Calculated properties

Si, (V_Si–Te_Si) defect complex, charge +1, spin 1/2, about Cs symmetry, nucleus: Si with 4 Si at 2.36 Å, 3.81 Å from the atom with the most spin | r2SCAN on HSE06 geometries (remark: the isotropic part lacks core polarization) | isotropic ²⁹Si hyperfine coupling a -26.9 MHz | axial ²⁹Si hyperfine coupling b (A∥ = a + 2b) -4.78 MHz
β-Si3N4 (P63/m), (H_i–Si_N) defect complex, charge -1, spin 1/2, on the N site with 3 Si at a mean 1.74 Å, about C1 symmetry, nucleus: Si with 4 N at 1.71 to 1.74 Å, 4.75 Å from the atom with the most spin | DD-PBE0 on HSE06 geometries (remark: this charge is never the stable one; the isotropic part lacks core polarization) | isotropic ²⁹Si hyperfine coupling a -21.6 MHz | axial ²⁹Si hyperfine coupling b (A∥ = a + 2b) -1.23 MHz
α-quartz SiO2, (Ga_Si–B_Si) defect complex, charge -1, spin 1/2, about C1 symmetry, nucleus: Si with 4 O at 1.60 to 1.63 Å, 3.17 Å from the atom with the most spin | DD-PBE0 on HSE06 geometries (remark: the isotropic part lacks core polarization) | isotropic ²⁹Si hyperfine coupling a 2.27 MHz | axial ²⁹Si hyperfine coupling b (A∥ = a + 2b) -0.44 MHz
4H-SiC (P63mc), vacancy of Si next to interstitial O, 4H polytype, charge +1, spin 1/2, on the hexagonal site of Si, about Cs symmetry, nucleus: Si with 4 C at 1.84 to 1.89 Å, 1.84 Å from the atom with the most spin, mean of 3 alike | PBEsol on HSE06 geometries (remark: a lower, rearranged state exists; the isotropic part lacks core polarization) | isotropic ²⁹Si hyperfine coupling a 22.8 MHz | axial ²⁹Si hyperfine coupling b (A∥ = a + 2b) 0.23 MHz
sinoite (Si2N2O), (H_i–Al_Si) defect complex, charge +1, spin 1/2, about C1 symmetry, nucleus: Si with 1 O at 1.60 Å and 3 N at 1.70 to 1.77 Å, 1.77 Å from the atom with the most spin | PBEsol on HSE06 geometries (remark: the isotropic part lacks core polarization) | isotropic ²⁹Si hyperfine coupling a 14.1 MHz | axial ²⁹Si hyperfine coupling b (A∥ = a + 2b) -0.14 MHz